Computed values

Compound  System  Method  Remark  Result
α-cristobalite SiO2(101) with 4.9 single silanols per nm²  O atom (in C10H10LaO3; bonded to 2 O) of the adsorbed product of the step O-La(C5H5)2* + O3 → O-La(C5H5)(C5H5O3)* (earlier: LaCp3 binds at O-H and loses Cp as CpH), coverage 0.61 per nm²  r²SCAN ΔSCF on r²SCAN+rVV10 geometries  its lab check passed, but had no case like this; the product may have lower forms  O 1s BE shift from the substrate line (initial-state part only) 2.29 eV
hydroxylated hexagonal La2O3(0001) (10.0 OH/nm²)  surface O atom (bonded to 2 La, and to Ta of the adsorbate; 0.1 Å below the adsorbate-free surface's top heavy atom) beside the adsorbed product of the step O-H* + Ta(NtBu)(NEt2)3 → O-Ta(NtBu)(NEt2)2* + HNEt2, surface coverage 0.83 nm⁻²  r²SCAN ΔSCF on r²SCAN+rVV10 geometries  its lab check passed, but had no case like this; one of several forms of this termination; the surface is metastable, as it has a lower form; the substrate's O line converged slowly; the product may have lower forms  O 1s BE shift from the substrate line (initial-state part only) 0.52 eV
clean (100) facet of the cubic polymorph of TaN (distorted structure)  O atom (bonded to C and Si, and to Ta of the surface; O-C 1.43 Å, O-Si 1.84 Å, O-surface Ta 2.21 Å; one of 2 alike) of intact adsorbed Si(OEt)4, surface coverage 0.65 nm⁻²  r²SCAN ΔSCF on r²SCAN+rVV10 geometries  not checked against measurements; the thin slab distorts; the surface is metastable, as it has a lower form; the slab is probably too thin, so it may be 0.4 eV off  initial-state part of the O 1s shift (relative to O bonded to C and Si in gaseous Si(OEt)4, after adding the adsorbate-free surface's work function) 1.16 eV
SiO2 on Si(001) (model 3)  O atom (bonded to 2 Si at 1.61 to 1.62 Å with an angle of 155°; 4.1 Å from the defect's centre; 0.3 Å into the amorphous SiO2 from the interface) at a Si vacancy with added 3 H (charge 0; spin moment 1 μB; 3.3 Å into the Si from the interface) in a stack  PBEsol ΔSCF on HSE06 geometries  atoms' shifts narrowly missed their lab check; one small model of the interface  oxygen 1s chemical shift excluding final-state screening, referred to the average photoemission line inside the amorphous SiO2 film without the defect -0.11 eV; O 1s final-state shift, referenced to the mean peak position in the interior of the pristine amorphous SiO2 -0.85 eV